Q: What does r2SCAN+U give for tetragonal BiCrIrO6 (space group No. 102)?
A: The mean net atomic charge of Bi from Bader analysis is 2.47 e, the mean net atomic charge of Cr from Bader analysis is 1.95 e, the mean net atomic charge of Ir from Bader analysis is 1.96 e and the mean net atomic charge of O from Bader analysis is -1.06 e.

Q: What does r2SCAN give for Ca3Ag3In8 (space group Immm)?
A: The mean net atomic charge of Ca from Bader analysis is 1.38 e, the mean net atomic charge of Ag from Bader analysis is -0.43 e and the mean net atomic charge of In from Bader analysis is -0.36 e.

Q: What does r2SCAN+rVV10 give for Sr6Bi3O (space group Cmc21)?
A: The mean net atomic charge of Sr from Bader analysis is 1.36 e, the mean net atomic charge of Bi from Bader analysis is -2.19 e and the mean net atomic charge of O from Bader analysis is -1.59 e.

Task: estimate the r2SCAN result for tetragonal La2Ir3AgSn4 (space group No. 115).
Answer: mean net atomic charge of La from Bader analysis 1.63 e, mean net atomic charge of Ir from Bader analysis -1.45 e, mean net atomic charge of Ag from Bader analysis -0.34 e and mean net atomic charge of Sn from Bader analysis 0.36 e

Task: estimate the r2SCAN result for trigonal Mg6Ag10Ga (space group No. 162).
Answer: mean net atomic charge of Mg from Bader analysis 1.56 e, mean net atomic charge of Ag from Bader analysis -0.86 e and mean net atomic charge of Ga from Bader analysis -0.70 e

Task: estimate the r2SCAN result for tetragonal La2ScNi2 (space group No. 127).
Answer: mean net atomic charge of La from Bader analysis 0.99 e, mean net atomic charge of Sc from Bader analysis 0.77 e and mean net atomic charge of Ni from Bader analysis -1.38 e

Task: estimate the r2SCAN result for monoclinic KSF5 (space group No. 9).
Answer: mean net atomic charge of K from Bader analysis 0.93 e, mean net atomic charge of S from Bader analysis 2.39 e and mean net atomic charge of F from Bader analysis -0.66 e

Task: estimate the r2SCAN result for orthorhombic ZrTiW (space group No. 74).
Answer: mean net atomic charge of Zr from Bader analysis 1.09 e, mean net atomic charge of Ti from Bader analysis 0.69 e and mean net atomic charge of W from Bader analysis -1.78 e

Q: What does r2SCAN give for hexagonal Sc3PtAu2In3 (space group No. 189)?
A: The mean net atomic charge of Sc from Bader analysis is 1.62 e, the mean net atomic charge of Pt from Bader analysis is -1.65 e, the mean net atomic charge of Au from Bader analysis is -1.76 e and the mean net atomic charge of In from Bader analysis is 0.11 e.

Task: estimate the r2SCAN result for monoclinic Sr4AlIrO8 (space group No. 14).
Answer: mean net atomic charge of Sr from Bader analysis 1.61 e, mean net atomic charge of Al from Bader analysis 2.54 e, mean net atomic charge of Ir from Bader analysis 2.00 e and mean net atomic charge of O from Bader analysis -1.37 e

Q: What does r2SCAN give for monoclinic Ag2ZrS3 (space group No. 12)?
A: The mean net atomic charge of Ag from Bader analysis is 0.41 e, the mean net atomic charge of Zr from Bader analysis is 2.16 e and the mean net atomic charge of S from Bader analysis is -1.00 e.

Task: estimate the r2SCAN result for Ag8ZnGa2 (space group C2/m).
Answer: mean net atomic charge of Ag from Bader analysis -0.10 e, mean net atomic charge of Zn from Bader analysis 0.33 e and mean net atomic charge of Ga from Bader analysis 0.24 e

Task: estimate the r2SCAN+rVV10 result for In2Sn5Bi2 (space group C2/m).
Answer: mean net atomic charge of In from Bader analysis 0.15 e, mean net atomic charge of Sn from Bader analysis -0.01 e and mean net atomic charge of Bi from Bader analysis -0.12 e

Task: estimate the r2SCAN+U result for monoclinic Cu2PdF6 (space group No. 15).
Answer: mean net atomic charge of Cu from Bader analysis 1.41 e, mean net atomic charge of Pd from Bader analysis 1.20 e and mean net atomic charge of F from Bader analysis -0.67 e

Task: estimate the r2SCAN result for Ba4SrAg5 (space group P4/mmm).
Answer: mean net atomic charge of Ba from Bader analysis 1.13 e, mean net atomic charge of Sr from Bader analysis 1.30 e and mean net atomic charge of Ag from Bader analysis -1.16 e

Task: estimate the r2SCAN result for orthorhombic Ca3IrAg2 (space group No. 65).
Answer: mean net atomic charge of Ca from Bader analysis 1.32 e, mean net atomic charge of Ir from Bader analysis -1.93 e and mean net atomic charge of Ag from Bader analysis -1.01 e

Task: estimate the r2SCAN+U result for Gd2Cu(SO4)2(TeO3)2 (space group P-1).
Answer: mean net atomic charge of Gd from Bader analysis 2.29 e, mean net atomic charge of Cu from Bader analysis 1.27 e, mean net atomic charge of Te from Bader analysis 2.43 e, mean net atomic charge of S from Bader analysis 4.08 e and mean net atomic charge of O from Bader analysis -1.35 e

Task: estimate the r2SCAN result for rhombohedral KPO2NH (space group No. 148).
Answer: mean net atomic charge of K from Bader analysis 0.88 e, mean net atomic charge of P from Bader analysis 3.74 e, mean net atomic charge of O from Bader analysis -1.56 e, mean net atomic charge of N from Bader analysis -1.96 e and mean net atomic charge of H from Bader analysis 0.47 e

Task: estimate the r2SCAN result for AgSnTeS4 (space group Imma).
Answer: mean net atomic charge of Ag from Bader analysis 0.49 e, mean net atomic charge of Sn from Bader analysis 1.45 e, mean net atomic charge of Te from Bader analysis 1.16 e and mean net atomic charge of S from Bader analysis -0.78 e

Task: estimate the r2SCAN result for monoclinic K2SrCaF6 (space group No. 14).
Answer: mean net atomic charge of K from Bader analysis 0.89 e, mean net atomic charge of Sr from Bader analysis 1.70 e, mean net atomic charge of Ca from Bader analysis 1.67 e and mean net atomic charge of F from Bader analysis -0.86 e

Q: What does r2SCAN+U give for cubic Cu6CrO8 (space group No. 225)?
A: The mean net atomic charge of Cu from Bader analysis is 1.12 e, the mean net atomic charge of Cr from Bader analysis is 2.04 e and the mean net atomic charge of O from Bader analysis is -1.09 e.

Task: estimate the r2SCAN+rVV10 result for monoclinic Rb3LaAc2S6 (space group No. 12).
Answer: mean net atomic charge of Rb from Bader analysis 0.80 e, mean net atomic charge of La from Bader analysis 1.94 e, mean net atomic charge of Ac from Bader analysis 2.06 e and mean net atomic charge of S from Bader analysis -1.41 e

Q: What does r2SCAN give for monoclinic SrPt2GaSn (space group No. 11)?
A: The mean net atomic charge of Sr from Bader analysis is 1.45 e, the mean net atomic charge of Pt from Bader analysis is -1.24 e, the mean net atomic charge of Ga from Bader analysis is 0.45 e and the mean net atomic charge of Sn from Bader analysis is 0.58 e.

Q: What does r2SCAN+U give for monoclinic Ba4Mn3PuO12 (space group No. 12)?
A: The mean net atomic charge of Ba from Bader analysis is 1.61 e, the mean net atomic charge of Mn from Bader analysis is 1.95 e, the mean net atomic charge of Pu from Bader analysis is 2.42 e and the mean net atomic charge of O from Bader analysis is -1.23 e.

Task: estimate the r2SCAN result for monoclinic Pt3CuB (space group No. 12).
Answer: mean net atomic charge of Pt from Bader analysis -0.31 e, mean net atomic charge of Cu from Bader analysis 0.40 e and mean net atomic charge of B from Bader analysis 0.53 e

Task: estimate the r2SCAN+U+rVV10 result for monoclinic KCuPuBr6 (space group No. 15).
Answer: mean net atomic charge of K from Bader analysis 0.85 e, mean net atomic charge of Cu from Bader analysis 0.69 e, mean net atomic charge of Pu from Bader analysis 2.05 e and mean net atomic charge of Br from Bader analysis -0.60 e

Task: estimate the r2SCAN result for orthorhombic palladium metaarsenate (space group No. 53).
Answer: mean net atomic charge of Pd from Bader analysis 1.01 e, mean net atomic charge of As from Bader analysis 2.79 e and mean net atomic charge of O from Bader analysis -1.10 e

Q: What does r2SCAN+rVV10 give for C13H21Cl2Ir (space group P-1)?
A: The mean net atomic charge of Ir from Bader analysis is 0.82 e, the mean net atomic charge of C from Bader analysis is -0.03 e, the mean net atomic charge of H from Bader analysis is 0.03 e and the mean net atomic charge of Cl from Bader analysis is -0.55 e.

Task: estimate the r2SCAN+rVV10 result for orthorhombic CsSnI4 (space group No. 63).
Answer: mean net atomic charge of Cs from Bader analysis 0.86 e, mean net atomic charge of Sn from Bader analysis 1.10 e and mean net atomic charge of I from Bader analysis -0.49 e

Q: What does r2SCAN give for tetragonal Sr6MgZn (space group No. 139)?
A: The mean net atomic charge of Sr from Bader analysis is 0.58 e, the mean net atomic charge of Mg from Bader analysis is -1.71 e and the mean net atomic charge of Zn from Bader analysis is -1.76 e.

Task: estimate the r2SCAN result for orthorhombic Mg6Ni2Sn (space group No. 71).
Answer: mean net atomic charge of Mg from Bader analysis 1.42 e, mean net atomic charge of Ni from Bader analysis -2.94 e and mean net atomic charge of Sn from Bader analysis -2.62 e

Q: What does r2SCAN give for hexagonal CaGdNi2P2 (space group No. 194)?
A: The mean net atomic charge of Ca from Bader analysis is 1.42 e, the mean net atomic charge of Gd from Bader analysis is 1.66 e, the mean net atomic charge of Ni from Bader analysis is -0.35 e and the mean net atomic charge of P from Bader analysis is -1.19 e.